Computed values

SnNi3Te4 (R3m)
functional: r2SCAN+rVV10
energy above the lowest-energy combination of other phases: -3 meV per atom
DOS at E_F: 0.43 per eV per atom

V8Ti (I4/mmm)
functional: r²SCAN
B_0: 134 GPa

AlHgSc(2 1 1) surface (F-43m)
functional: r²SCAN
remark: may be polar
surface energy per unit area: 1.38 J/m²

Nb8Ge (Fmmm)
functional: r²SCAN
remark: the crystal is unstable
energy released on H2 uptake: 1.59 eV per molecule

BaCsSi2NH6F22 (P1), start: HSE06
functional: G₀W₀@HSE06
lowest direct HSE06+G0W0 bandgap: 11.33 eV
minimum direct gap minus fundamental gap (G0W0 on HSE06): 0.00 eV

Nd4Sb2O (I4/mmm)
functional: r²SCAN
D_calc: 7.29 g/cm^3
DOS at E_F: 0.519 per eV per atom

YSrO2 (Pca21)
functional: r²SCAN
D_calc: 4.08 g/cm^3
E_coh: 6.00 eV per atom
DOS at E_F: 0.114 per eV per atom

Ni4Ta2Ca (P4/mmm)
functional: PET-OMat, harmonic, on a structure that the potential relaxed and DFT didn't
wavenumber of the lowest-lying q = 0 optical phonon computed with an ML potential (negative for an unstable mode): 10 cm⁻¹
highest Γ-point phonon frequency without LO-TO splitting (machine-learning potential): 248 cm⁻¹
MLIP-predicted frequency of the softest cell-doubling mode (negative for an unstable mode): -45 cm⁻¹
wavenumber of the largest imaginary mode from a machine-learned force field (written as negative, 0 if absent): -45 cm⁻¹
phonon ω_max (MLIP): 259 cm⁻¹

SnIn4KSb3 (P-43m)
functional: a learned potential, on a structure that the potential relaxed and DFT didn't
V_MLIP (MLIP-relaxed geometry, not DFT-relaxed): 33.29 Å³/atom
MLIP formation energy (MLIP-relaxed structure, no DFT relaxation): -0.108 eV per atom
MLP-predicted formation energy with respect to competing phases for a structure relaxed by the MLP only, without DFT: 129 meV per atom

ScMgPS (Pnma), (011) surface
functional: r2SCAN+rVV10
surface energy per unit area: 0.99 J/m²

VMg4O5 (I4/mmm)
functional: r²SCAN
formation enthalpy: -2.81 eV per atom

Ag4Rb4BrF15 (Cm)
functional: r²SCAN
net magnetic moment μ: 0.00 μB per atom

CoFe4Nb2Zr(10-10) surface (R3m)
functional: r²SCAN
surface energy per unit area: 2.53 J/m²

Cu2P (Fm-3m)
functional: r2SCAN+rVV10
D_calc: 6.57 g/cm^3
E_coh: 4.05 eV per atom
DOS at E_F: 0.378 per eV per atom
experiment: Cu2P (phase not stated): density 6.4 g/cm³

Cs20P6SI14 (P-3)
functional: diffusion Monte Carlo on cohesion (with LDA's fixed nodes, against r2SCAN)
change in cohesive energy on going from DFT to diffusion QMC: 0.09 eV per atom

Mo6Al4O15 (R-3c)
functional: r2SCAN+U
B_0: 213 GPa

SnCoF4 (P21)
functional: r2SCAN+U+rVV10
calculated E_g (direct): 2.84 eV

TaAuO4 (C2/c)
functional: r²SCAN
V/N: 13.5 Å³/atom

orthorhombic MoCaO3(1 0 0) surface
functional: r²SCAN
surface energy per unit area: 1.45 J/m²

ScFeSb2O6 (P1)
functional: r2SCAN+U+rVV10
formation enthalpy: -2.09 eV per atom

Sc2Ge2TeF13 (P-1)
functional: derived from G₀W₀@HSE06
E_g(G0W0) − E_g(HSE06): 0.64 eV

Hf6Zr2C (Pmn21)
functional: r²SCAN
D_calc: 11.26 g/cm^3
energy above the lowest-energy combination of other phases: 53 meV per atom
E_coh: 6.57 eV per atom
DOS at E_F: 0.58 per eV per atom

RuBiO5 (C2/c)
functional: r2SCAN+rVV10
formation enthalpy: -0.93 eV per atom

Nb4W5Bi (P4/m)
functional: r²SCAN
shear elastic modulus: 84 GPa
E: 225 GPa